Relaxed structures from a DFT study of a C dangling bond (backed by three Si, a C adatom over a second-layer C) near the interface of nitrided SiO2 on the polar faces of 4H-SiC

They can include metastable forms and reference structures, such as a clean host or a free molecule. Learned potentials proposed many of the starting structures, and made any amorphous part.

A reaction's end (C83H4N13O62Si122, charge -1), relaxed in r2SCAN:
284
Lattice="11.0972 0 0 -0.4268 11.089 0 -0.4669 -0.38 26.8402" pbc="T T T"
C 7.997 0.711 0.552
C 2.04 2.067 0.717
C 6.349 6.518 0.743
C 3.296 7.288 0.679
C 0.216 7.949 0.671
C 10.142 2.946 0.804
N 5.016 1.384 0.93
C 1.228 5.061 0.869
N 8.384 8.791 0.887
N 5.416 9.572 0.868
N 2.461 10.256 0.944
N 10.554 10.976 0.902
N 7.106 3.613 0.978
N 4.205 4.289 0.975
N 9.259 5.825 1.006
Si 9.74 1.142 1.315
Si 5.036 7.855 1.273
Si 2.004 8.553 1.321
Si 10.057 9.292 1.295
Si 7.114 10.014 1.258
Si 1.588 0.331 1.364
Si 6.692 1.909 1.36
Si 3.768 2.595 1.369
Si 0.776 3.337 1.433
Si 8.788 4.14 1.438
Si 5.853 4.782 1.439
Si 2.955 5.519 1.429
Si 8.058 7.078 1.4
Si 4.15 10.764 1.365
Si -0.148 6.253 1.462
C 9.695 1.141 3.219
C 6.721 1.864 3.25
C 5.004 7.776 3.194
C 2.003 8.5 3.223
C 10.137 9.243 3.211
C 7.141 10.035 3.187
C 1.588 0.386 3.253
C 3.723 2.598 3.264
C 0.757 3.34 3.3
C 8.843 4.093 3.305
C 5.867 4.834 3.307
C 2.893 5.568 3.297
C -0.109 6.292 3.315
C 7.99 7.06 3.277
C 4.153 10.74 3.251
Si 6.288 0.147 3.882
Si 3.297 0.876 3.898
Si 0.31 1.611 3.895
Si 8.418 2.359 3.9
Si 5.435 3.096 3.908
Si 2.463 3.834 3.924
Si 10.559 4.567 3.932
Si 7.569 5.332 3.93
Si 4.592 6.067 3.912
Si 1.601 6.791 3.911
Si 9.702 7.541 3.909
Si 6.71 8.301 3.859
Si 3.721 9.011 3.862
Si 0.734 9.745 3.875
Si 8.85 10.494 3.851
C 6.288 0.146 5.78
C 3.3 0.881 5.79
C 0.31 1.616 5.787
C 8.422 2.359 5.793
C 5.437 3.099 5.797
C 2.454 3.839 5.807
C 10.56 4.574 5.812
C 7.571 5.327 5.811
C 4.587 6.067 5.8
C 1.598 6.796 5.8
C 9.703 7.54 5.797
C 6.708 8.287 5.766
C 3.723 9.011 5.767
C 0.739 9.747 5.773
C 8.849 10.49 5.758
Si 1.592 0.383 6.411
Si 9.701 1.122 6.412
Si 6.715 1.869 6.425
Si 3.731 2.605 6.428
Si 0.745 3.341 6.43
Si 8.848 4.087 6.427
Si 5.863 4.829 6.431
Si 2.88 5.567 6.432
Si -0.113 6.306 6.428
Si 7.992 7.054 6.423
Si 5.006 7.79 6.416
Si 2.02 8.521 6.418
Si 10.13 9.265 6.412
Si 7.14 10.004 6.405
Si 4.154 10.738 6.412
C 1.595 0.386 8.292
C 9.701 1.123 8.295
C 6.713 1.876 8.311
C 3.731 2.611 8.307
C 0.744 3.342 8.311
C 8.848 4.092 8.303
C 5.862 4.827 8.316
C 2.878 5.564 8.314
C -0.114 6.306 8.309
C 7.994 7.051 8.312
C 5.005 7.786 8.3
C 2.019 8.522 8.306
C 10.13 9.268 8.298
C 7.138 10.002 8.293
C 4.155 10.741 8.303
Si -0.107 -0.1 8.94
Si 7.989 0.637 8.934
Si 2.03 2.103 8.941
Si 10.121 2.854 8.927
Si 1.167 5.076 8.949
Si 6.283 6.556 8.948
Si 3.3 7.289 8.95
Si 0.306 8.031 8.948
Si 8.424 8.781 8.939
Si 5.43 9.504 8.942
Si 2.445 10.247 8.942
Si 5.003 1.383 8.952
Si 7.15 3.604 8.956
Si 4.157 4.332 8.96
Si 9.28 5.812 8.952
C -0.101 -0.094 10.832
C 7.981 0.64 10.816
C 4.996 1.394 10.846
C 2.035 2.094 10.822
C 10.118 2.851 10.798
C 1.165 5.07 10.834
C 9.284 5.815 10.847
C 6.285 6.556 10.837
C 3.292 7.283 10.838
C 0.297 8.032 10.841
C 8.424 8.789 10.827
C 5.421 9.496 10.836
C 2.446 10.243 10.83
C 7.164 3.614 10.852
C 4.164 4.337 10.853
Si 9.695 1.131 11.432
Si 0.737 3.319 11.397
Si 7.999 7.06 11.446
Si 1.609 0.378 11.497
Si 6.71 1.89 11.454
Si 3.707 2.631 11.512
Si 8.889 4.091 11.505
Si 5.876 4.834 11.489
Si 2.871 5.556 11.485
Si -0.109 6.303 11.504
Si 4.993 7.764 11.491
Si 2.006 8.517 11.461
Si 10.13 9.285 11.477
Si 7.124 10.006 11.452
Si 4.152 10.747 11.454
C 0.728 3.268 13.206
C 9.68 1.127 13.292
C 6.706 1.907 13.318
C 8.004 7.072 13.3
C 2.003 8.521 13.318
C 7.103 10.01 13.333
C 4.149 10.751 13.331
C 1.619 0.362 13.43
C 3.689 2.663 13.429
C 8.932 4.097 13.445
C 5.906 4.846 13.391
C 2.865 5.553 13.359
C -0.098 6.322 13.406
C 4.979 7.744 13.409
C 10.119 9.316 13.38
Si 6.264 0.178 13.938
Si 0.292 1.6 13.923
Si 8.432 2.374 13.946
Si 3.7 9.023 13.914
Si 8.791 10.529 13.947
Si 3.33 0.912 13.999
Si 5.437 3.143 14.008
Si 7.642 5.359 13.954
Si 4.557 5.986 14.048
Si 1.632 6.796 14.025
Si 9.686 7.595 13.963
Si 6.702 8.274 13.972
Si 2.255 3.904 14.068
Si -0.322 4.541 14.068
Si 0.74 9.719 14.063
H 0.232 1.599 15.401
H 6.707 8.284 15.451
O 3.51 9.038 15.527
O 3.625 0.972 15.626
O 8.41 2.173 15.581
C 0.989 4.353 15.591
O 7.791 5.548 15.568
O 8.543 10.718 15.581
N 6.298 0.409 15.682
O 4.543 5.657 15.683
N 1.768 6.865 15.739
N 9.49 7.777 15.663
N 5.394 3.097 15.77
N 0.763 9.422 15.802
H 0.712 3.405 16.064
Si 7.923 0.736 16.192
Si 5.05 1.454 16.288
Si 2.179 8.44 16.272
Si 8.885 6.369 16.465
Si 4.991 4.485 16.739
Si -0.5 8.616 16.701
O 10.132 5.403 16.765
Si 0.715 5.844 16.87
O 0.197 7.43 17.538
O 6.072 5.169 17.745
O 8.07 6.925 17.729
O 7.903 0.824 17.774
O 3.893 3.894 17.826
O 2.713 8.446 17.782
O 4.876 1.48 17.902
O 9.944 9.498 17.898
O 1.171 5.457 18.491
Si 6.796 6.375 18.535
Si 3.943 2.542 18.728
O 5.801 7.634 18.767
O 0.156 0.63 18.907
O 2.454 1.941 18.916
Si 9.998 10.35 19.248
Si 7.597 0.282 19.255
Si 2.416 8.821 19.302
O 5.928 10.323 19.307
O 1.945 10.373 19.296
Si 1.649 0.71 19.543
O 8.492 10.591 19.708
Si 0.672 6.274 19.823
Si 5.424 8.838 19.778
O 7.418 5.807 19.912
O 1.37 7.766 19.947
O 10.124 6.138 20
O 3.841 8.814 20.074
O 7.459 1.618 20.152
O 4.566 2.715 20.207
O -0.41 9.774 20.64
Si 8.806 5.476 20.676
O 8.903 3.843 20.795
O 1.438 0.833 21.165
O 6.158 8.487 21.17
Si 7.917 2.662 21.307
O 1.165 5.652 21.29
Si 5.114 2.552 21.711
O 6.53 3.334 21.835
Si 0.213 10.671 21.853
O 5.444 1.02 22.158
O 8.599 6.067 22.17
O 7.635 10.415 22.168
O 8.644 1.842 22.512
Si 6.632 9.205 22.514
O 4 3.064 22.749
O 10.548 0.088 22.808
O 1.264 9.904 22.824
Si 1.296 5.776 22.886
Si 8.984 0.338 23.014
O 5.387 9.809 23.348
O 1.853 4.368 23.447
Si 7.762 6.564 23.436
O 2.349 6.905 23.396
O 7.392 8.123 23.395
Si 5.303 0.229 23.563
O 6.414 5.684 23.645
O -0.071 6.108 23.694
O 3.743 0.194 23.905
Si 3.182 3.658 23.994
Si 2.047 10.339 24.177
O 8.619 0.022 24.581
O 4.202 4.673 24.74
O 4.588 7.3 24.656
O 6.142 0.912 24.794
Si 5.306 5.85 24.8
O 8.66 6.492 24.763
Si 2.986 7.489 24.754
O 2.561 9.021 24.935
O 2.628 2.555 25.047
O 1.529 0.125 25.149
Si 10.16 6.042 25.056
O -0.054 2.137 25.213
O 8.28 2.385 25.358
Si 7.606 0.885 25.52
O 10.027 4.466 25.461
Si 1.432 1.654 25.679
Si 9.75 2.915 25.824
O 2.543 6.672 26.102
O -0.283 7.146 26.097
O 6.126 5.858 26.192
H 0.808 4.685 26.619

A reaction's end (C83H4N13O62Si122, charge -1), relaxed in r2SCAN:
284
Lattice="11.0972 0 0 -0.4268 11.089 0 -0.4669 -0.38 26.8402" pbc="T T T"
C 7.993 0.719 0.553
C 2.036 2.076 0.719
C 6.345 6.527 0.741
C 3.293 7.294 0.675
C 0.213 7.958 0.666
C 10.139 2.954 0.803
N 5.014 1.395 0.929
C 1.224 5.071 0.868
N 8.38 8.802 0.885
N 5.413 9.582 0.867
N 2.458 10.267 0.945
N 10.552 10.987 0.901
N 7.103 3.623 0.976
N 4.202 4.299 0.975
N 9.256 5.836 1.003
Si 9.737 1.151 1.316
Si 5.032 7.866 1.271
Si 2.002 8.563 1.315
Si 10.054 9.302 1.291
Si 7.111 10.024 1.258
Si 1.586 0.342 1.366
Si 6.689 1.919 1.359
Si 3.766 2.605 1.368
Si 0.773 3.347 1.432
Si 8.786 4.15 1.435
Si 5.85 4.792 1.437
Si 2.952 5.529 1.429
Si 8.054 7.089 1.397
Si 4.147 10.775 1.365
Si -0.151 6.263 1.459
C 9.692 1.152 3.219
C 6.718 1.875 3.249
C 5.001 7.789 3.192
C 2.001 8.512 3.219
C 10.134 9.255 3.208
C 7.138 10.047 3.187
C 1.586 0.397 3.253
C 3.721 2.609 3.264
C 0.754 3.351 3.298
C 8.84 4.105 3.303
C 5.864 4.846 3.304
C 2.891 5.58 3.296
C -0.112 6.305 3.313
C 7.987 7.072 3.274
C 4.151 10.752 3.251
Si 6.285 0.159 3.884
Si 3.295 0.887 3.898
Si 0.308 1.623 3.894
Si 8.416 2.371 3.899
Si 5.434 3.107 3.907
Si 2.461 3.846 3.921
Si 10.556 4.579 3.929
Si 7.566 5.345 3.926
Si 4.591 6.08 3.908
Si 1.599 6.804 3.908
Si 9.698 7.555 3.905
Si 6.708 8.314 3.859
Si 3.718 9.023 3.861
Si 0.731 9.756 3.873
Si 8.847 10.506 3.851
C 6.285 0.159 5.784
C 3.298 0.893 5.791
C 0.308 1.629 5.785
C 8.421 2.372 5.792
C 5.438 3.113 5.795
C 2.454 3.853 5.804
C 10.558 4.589 5.808
C 7.569 5.343 5.807
C 4.589 6.082 5.795
C 1.596 6.811 5.797
C 9.699 7.557 5.793
C 6.706 8.303 5.766
C 3.721 9.025 5.768
C 0.736 9.76 5.772
C 8.846 10.504 5.758
Si 1.589 0.395 6.41
Si 9.699 1.135 6.41
Si 6.714 1.881 6.427
Si 3.732 2.619 6.424
Si 0.743 3.356 6.424
Si 8.845 4.103 6.422
Si 5.862 4.844 6.428
Si 2.882 5.583 6.423
Si -0.117 6.324 6.42
Si 7.989 7.071 6.421
Si 5.005 7.806 6.416
Si 2.017 8.536 6.42
Si 10.127 9.28 6.413
Si 7.138 10.02 6.409
Si 4.151 10.751 6.416
C 1.592 0.398 8.292
C 9.7 1.136 8.294
C 6.713 1.889 8.316
C 3.734 2.624 8.301
C 0.744 3.36 8.304
C 8.844 4.109 8.295
C 5.861 4.843 8.312
C 2.883 5.584 8.3
C -0.12 6.329 8.296
C 7.992 7.069 8.31
C 5.005 7.804 8.301
C 2.016 8.541 8.31
C 10.128 9.287 8.302
C 7.137 10.02 8.301
C 4.151 10.755 8.311
Si -0.108 -0.082 8.947
Si 7.993 0.655 8.944
Si 2.035 2.114 8.926
Si 10.114 2.87 8.912
Si 1.169 5.108 8.919
Si 9.277 5.828 8.946
Si 6.282 6.571 8.947
Si 3.299 7.308 8.949
Si 0.303 8.05 8.95
Si 8.423 8.797 8.945
Si 5.43 9.521 8.949
Si 5.003 1.396 8.957
Si 7.147 3.619 8.955
Si 4.156 4.347 8.952
Si 2.44 10.265 8.954
C 7.992 0.661 10.837
C 2.04 2.107 10.801
C 10.112 2.871 10.777
C 7.16 3.627 10.849
C 4.161 4.349 10.844
C 1.17 5.117 10.786
C 9.28 5.829 10.839
C 6.283 6.571 10.835
C 3.293 7.306 10.837
C 0.292 8.053 10.843
C 8.424 8.806 10.834
C 5.423 9.515 10.845
C -0.104 -0.072 10.852
C 4.997 1.404 10.853
C 2.437 10.265 10.856
Si 0.746 3.364 11.297
Si 7.997 7.073 11.446
Si 1.599 0.412 11.515
Si 9.709 1.165 11.452
Si 6.71 1.906 11.464
Si 3.707 2.644 11.51
Si 8.884 4.105 11.499
Si 5.871 4.846 11.484
Si 2.871 5.573 11.471
Si -0.115 6.317 11.494
Si 4.994 7.779 11.493
Si 1.999 8.53 11.473
Si 10.129 9.3 11.492
Si 7.128 10.024 11.464
Si 4.15 10.76 11.471
C 0.748 3.341 13.064
C 6.703 1.916 13.329
C 2.869 5.558 13.341
C 7.999 7.083 13.3
C 1.991 8.525 13.333
C 7.115 10.031 13.344
C 9.708 1.174 13.353
C 3.683 2.668 13.425
C 8.925 4.105 13.435
C 5.899 4.852 13.384
C -0.116 6.323 13.393
C 4.981 7.754 13.408
C 10.117 9.328 13.4
C 4.143 10.752 13.353
C 1.598 0.409 13.515
Si 0.331 1.769 13.849
Si 7.633 5.366 13.943
Si 3.692 9.014 13.927
Si 6.264 0.186 13.951
Si 3.336 0.928 14.024
Si 8.42 2.401 13.971
Si 5.428 3.152 14.009
Si 2.227 3.9 14.038
Si -0.314 4.512 14.05
Si 4.552 5.991 14.042
Si 1.61 6.763 14.017
Si 9.682 7.593 13.967
Si 6.704 8.287 13.976
Si 8.805 10.548 13.973
Si 0.733 9.717 14.102
C 0.959 4.239 15.478
H 6.707 8.295 15.454
O 3.503 8.961 15.541
O 3.635 0.972 15.646
O 8.395 2.186 15.604
O 7.751 5.544 15.56
O 8.547 10.726 15.604
N 6.303 0.412 15.694
O 4.528 5.652 15.677
N 1.74 6.761 15.736
N 9.48 7.747 15.671
N 5.389 3.1 15.77
N 0.769 9.34 15.826
Si 7.923 0.743 16.211
H 0.345 1.353 16.325
Si 5.058 1.46 16.299
Si 2.176 8.335 16.277
H 0.421 0.616 16.435
Si 8.868 6.332 16.455
Si 4.968 4.481 16.74
O 10.098 5.327 16.707
Si -0.495 8.537 16.729
Si 0.676 5.705 16.86
O 0.173 7.322 17.544
O 8.077 6.875 17.741
O 7.908 0.813 17.793
O 3.869 3.876 17.823
O 6.044 5.161 17.752
O 2.712 8.336 17.786
O 4.89 1.483 17.912
O 9.989 9.443 17.93
O 1.13 5.352 18.49
Si 6.787 6.355 18.542
Si 3.926 2.526 18.728
O 5.807 7.626 18.768
O 2.455 1.881 18.917
O 0.127 0.592 18.981
O 1.908 10.304 19.248
Si 7.593 0.247 19.263
Si 2.402 8.759 19.29
O 5.904 10.311 19.304
Si 9.992 10.293 19.283
Si 1.65 0.652 19.55
O 8.468 10.51 19.698
Si 0.649 6.215 19.806
Si 5.411 8.824 19.777
O 7.395 5.783 19.924
O 1.358 7.703 19.933
O 10.103 6.101 19.991
O 3.825 8.786 20.068
O 7.469 1.574 20.175
O 4.544 2.712 20.209
Si 8.788 5.449 20.679
O -0.425 9.721 20.68
O 8.888 3.818 20.8
O 1.487 0.756 21.178
O 6.145 8.485 21.172
Si 7.909 2.636 21.318
O 1.142 5.612 21.287
Si 5.096 2.538 21.709
O 6.518 3.309 21.833
Si 0.216 10.63 21.875
O 5.419 1.004 22.157
O 8.593 6.049 22.171
O 7.641 10.403 22.178
O 8.636 1.831 22.531
Si 6.628 9.197 22.517
O 3.989 3.057 22.749
O 10.553 0.09 22.81
Si 1.283 5.763 22.88
O 1.246 9.862 22.865
Si 8.987 0.328 23.025
Si 7.757 6.551 23.437
O 2.335 6.898 23.389
O 7.383 8.108 23.392
O 5.387 9.802 23.354
O 1.845 4.363 23.458
Si 5.294 0.218 23.567
O 6.412 5.667 23.646
O -0.08 6.104 23.69
O 3.737 0.173 23.92
Si 3.176 3.652 23.997
Si 2.041 10.321 24.201
O 8.621 0.014 24.592
O 4.579 7.288 24.636
O 4.2 4.662 24.743
Si 2.978 7.474 24.749
O 6.141 0.909 24.79
Si 5.301 5.842 24.797
O 8.655 6.487 24.764
O 2.626 2.546 25.048
O 2.558 9.004 24.96
Si 10.156 6.042 25.055
O 1.525 0.118 25.166
O -0.058 2.133 25.214
O 8.278 2.384 25.357
Si 7.603 0.885 25.52
O 10.026 4.466 25.462
Si 1.428 1.651 25.683
Si 9.748 2.915 25.823
O 2.548 6.654 26.101
O -0.285 7.15 26.092
O 6.119 5.866 26.189
H 0.805 4.694 26.619

A reaction's end (C83H4N13O62Si122, charge -1), relaxed in HSE06:
284
Lattice="11.0972 0 0 -0.4268 11.089 0 -0.4669 -0.38 26.8402" pbc="T T T"
C 8 0.709 0.566
C 2.044 2.068 0.73
C 3.298 7.291 0.686
C 0.213 7.944 0.675
C 10.143 2.944 0.824
C 6.344 6.52 0.751
C 1.227 5.062 0.887
N 8.383 8.791 0.908
N 5.416 9.572 0.892
N 10.555 10.974 0.921
N 5.018 1.383 0.953
N 7.107 3.613 0.998
N 4.206 4.289 0.997
N 9.256 5.824 1.028
N 2.461 10.255 0.963
Si 9.742 1.139 1.332
Si 5.035 7.857 1.296
Si 2.002 8.552 1.335
Si 10.057 9.289 1.31
Si 7.114 10.013 1.278
Si 1.59 0.331 1.379
Si 6.694 1.908 1.377
Si 3.772 2.595 1.389
Si 0.779 3.337 1.449
Si 2.957 5.521 1.444
Si 8.055 7.078 1.416
Si 4.15 10.764 1.387
Si 8.787 4.139 1.457
Si 5.854 4.783 1.456
Si -0.152 6.252 1.478
C 9.695 1.14 3.232
C 5.002 7.777 3.21
C 2.001 8.5 3.235
C 10.137 9.242 3.223
C 7.14 10.036 3.201
C 1.588 0.387 3.265
C 6.721 1.863 3.264
C 3.723 2.598 3.279
C 0.757 3.339 3.313
C 8.843 4.092 3.321
C 5.867 4.835 3.321
C 2.893 5.57 3.31
C -0.11 6.292 3.329
C 7.988 7.06 3.291
C 4.152 10.74 3.268
Si 6.287 0.147 3.895
Si 3.296 0.876 3.909
Si 0.31 1.611 3.905
Si 8.418 2.359 3.912
Si 5.435 3.096 3.919
Si 2.463 3.835 3.934
Si 10.558 4.566 3.942
Si 7.568 5.333 3.941
Si 4.592 6.068 3.924
Si 1.6 6.791 3.921
Si 9.7 7.541 3.919
Si 6.709 8.303 3.871
Si 3.719 9.011 3.873
Si 0.733 9.745 3.884
Si 8.85 10.493 3.862
C 6.287 0.147 5.789
C 3.299 0.882 5.798
C 0.309 1.616 5.793
C 8.421 2.359 5.801
C 5.437 3.1 5.804
C 2.454 3.84 5.814
C 10.56 4.574 5.819
C 7.57 5.328 5.819
C 4.586 6.067 5.808
C 1.597 6.796 5.807
C 9.701 7.54 5.804
C 6.707 8.288 5.773
C 3.722 9.011 5.775
C 0.738 9.747 5.779
C 8.848 10.491 5.765
Si 1.591 0.384 6.415
Si 9.7 1.122 6.416
Si 6.714 1.869 6.43
Si 3.73 2.606 6.432
Si 0.744 3.341 6.434
Si 8.847 4.088 6.431
Si 5.862 4.829 6.436
Si 2.879 5.567 6.436
Si -0.114 6.306 6.432
Si 7.99 7.055 6.428
Si 5.005 7.791 6.421
Si 2.018 8.521 6.423
Si 10.128 9.265 6.416
Si 7.139 10.005 6.41
Si 4.153 10.738 6.417
C 1.594 0.386 8.294
C 9.699 1.123 8.296
C 6.711 1.877 8.313
C 3.729 2.611 8.309
C 0.743 3.342 8.313
C 8.847 4.093 8.304
C 5.86 4.828 8.318
C 2.876 5.565 8.315
C -0.116 6.307 8.31
C 7.992 7.052 8.314
C 5.004 7.787 8.302
C 2.017 8.523 8.308
C 10.129 9.269 8.299
C 7.136 10.003 8.295
C 4.153 10.742 8.305
Si -0.108 -0.099 8.939
Si 7.988 0.639 8.933
Si 2.029 2.103 8.939
Si 10.119 2.855 8.925
Si 1.166 5.077 8.947
Si 6.281 6.556 8.947
Si 3.298 7.29 8.948
Si 0.304 8.032 8.947
Si 8.422 8.782 8.938
Si 5.428 9.505 8.941
Si 2.444 10.248 8.941
Si 5.001 1.384 8.951
Si 7.149 3.605 8.956
Si 4.156 4.333 8.959
Si 9.278 5.813 8.95
C -0.103 -0.092 10.828
C 7.978 0.642 10.812
C 4.993 1.396 10.843
C 2.033 2.094 10.817
C 10.115 2.852 10.792
C 7.163 3.616 10.849
C 4.162 4.338 10.849
C 1.163 5.072 10.828
C 9.283 5.816 10.842
C 6.283 6.557 10.833
C 3.29 7.284 10.833
C 0.294 8.034 10.836
C 8.421 8.791 10.822
C 5.419 9.497 10.832
C 2.444 10.244 10.826
Si 9.692 1.132 11.424
Si 6.708 1.892 11.447
Si 0.735 3.32 11.386
Si 7.997 7.061 11.436
Si 7.121 10.008 11.444
Si 4.149 10.748 11.447
Si 1.607 0.379 11.492
Si 3.704 2.633 11.507
Si 8.889 4.092 11.499
Si 5.874 4.835 11.483
Si 2.869 5.557 11.477
Si -0.111 6.304 11.495
Si 4.99 7.764 11.486
Si 2.003 8.518 11.452
Si 10.127 9.286 11.47
C 0.725 3.27 13.192
C 9.677 1.129 13.281
C 6.702 1.91 13.309
C 2.863 5.554 13.348
C 8.002 7.075 13.287
C 1.998 8.521 13.308
C 7.099 10.012 13.321
C 4.146 10.752 13.321
C 1.616 0.363 13.421
C 3.682 2.668 13.421
C 8.934 4.099 13.437
C 5.905 4.847 13.382
C -0.101 6.325 13.394
C 4.975 7.744 13.4
C 10.114 9.319 13.368
Si 6.26 0.181 13.925
Si 0.289 1.604 13.909
Si 8.429 2.375 13.934
Si 7.642 5.362 13.939
Si 9.684 7.597 13.949
Si 3.694 9.022 13.902
Si 8.785 10.532 13.933
Si 3.328 0.914 13.986
Si 5.432 3.145 13.998
Si 4.554 5.984 14.038
Si 1.627 6.795 14.014
Si 6.7 8.276 13.957
Si 0.735 9.718 14.048
Si 2.25 3.908 14.051
Si -0.322 4.545 14.054
H 0.229 1.61 15.387
H 6.708 8.287 15.434
O 7.792 5.553 15.549
O 3.5 9.034 15.511
O 3.625 0.975 15.61
O 8.407 2.172 15.566
C 0.99 4.354 15.566
N 9.485 7.78 15.648
O 8.533 10.722 15.564
N 6.294 0.415 15.665
O 4.538 5.646 15.669
N 1.764 6.862 15.725
N 5.389 3.097 15.758
N 0.754 9.417 15.782
H 0.713 3.403 16.032
Si 7.917 0.739 16.175
Si 5.046 1.458 16.272
Si 2.166 8.44 16.252
Si 8.888 6.368 16.444
Si 4.992 4.483 16.729
O 10.134 5.401 16.729
Si -0.501 8.609 16.685
Si 0.711 5.843 16.85
O 0.195 7.421 17.515
O 6.073 5.172 17.727
O 8.079 6.911 17.715
O 7.896 0.82 17.756
O 3.907 3.89 17.828
O 2.689 8.477 17.762
O 4.874 1.479 17.885
O 9.961 9.49 17.89
O 1.16 5.455 18.477
Si 6.809 6.364 18.523
Si 3.95 2.536 18.722
O 5.825 7.626 18.767
O 0.176 0.62 18.884
O 2.464 1.936 18.913
Si 7.606 0.277 19.236
Si 10.013 10.35 19.234
Si 2.417 8.821 19.291
O 5.946 10.31 19.294
O 1.961 10.374 19.332
Si 1.656 0.709 19.543
O 8.507 10.598 19.684
Si 0.673 6.269 19.814
Si 5.435 8.831 19.767
O 7.432 5.788 19.893
O 1.373 7.76 19.924
O 10.13 6.124 20.003
O 3.851 8.794 20.041
O 7.467 1.607 20.14
O 4.568 2.696 20.204
O -0.405 9.789 20.635
Si 8.81 5.461 20.671
O 8.906 3.829 20.791
O 1.42 0.855 21.156
O 6.147 8.495 21.17
Si 7.919 2.649 21.296
O 1.166 5.667 21.29
Si 5.117 2.546 21.708
O 6.533 3.323 21.818
Si 0.212 10.689 21.848
O 5.447 1.022 22.173
O 8.589 6.049 22.163
O 7.654 10.4 22.166
O 8.636 1.831 22.504
Si 6.639 9.202 22.511
O 4.012 3.066 22.748
O 10.548 0.091 22.808
O 1.269 9.936 22.82
Si 1.297 5.773 22.886
Si 8.984 0.334 23.013
O 1.867 4.364 23.423
Si 7.767 6.555 23.434
O 2.337 6.903 23.411
O 7.393 8.11 23.381
O 5.409 9.815 23.354
Si 5.315 0.228 23.576
O 6.422 5.68 23.667
O -0.063 6.085 23.712
O 3.759 0.185 23.922
Si 3.189 3.66 23.988
Si 2.049 10.349 24.178
O 8.617 0.023 24.578
O 4.58 7.299 24.642
O 4.201 4.677 24.737
O 6.151 0.907 24.809
Si 5.302 5.855 24.807
O 8.672 6.496 24.754
Si 2.982 7.493 24.76
O 2.545 9.021 24.928
O 2.628 2.568 25.047
Si 10.163 6.039 25.069
O 1.541 0.139 25.154
O -0.045 2.15 25.237
O 8.292 2.376 25.375
Si 7.614 0.881 25.53
O 10.019 4.469 25.489
Si 1.441 1.663 25.69
Si 9.755 2.916 25.846
O 2.563 6.692 26.123
O -0.291 7.139 26.119
O 6.096 5.875 26.209
H 0.801 4.685 26.638
